Simulation summary

Crystal; Space group; Method; Volume [Å³ per atom]
ThLu₂SrO₆; Pmc2₁; DFT-r2SCAN; 15